Within GGA-PBEsol, Ni3PtSi2 (P-3m1) (remark: doubtful: it includes the strain energy of another functional's geometry) is found to have a heat of formation of -0.56 eV atom⁻¹.
BiGaFe6 (P-6m2) was studied in DFT-LDA, where its heat of formation equals 0.16 eV atom⁻¹.
Al3NiPtIr (P4mm) was studied in MACE-MPA-0 (machine-learned potential), where its heat of formation equals -0.84 eV atom⁻¹.
WSTe (P6_3mc) was studied in GGA-PBE (remark: doubtful: it includes the strain energy of another functional's geometry), where its heat of formation equals -0.35 eV atom⁻¹.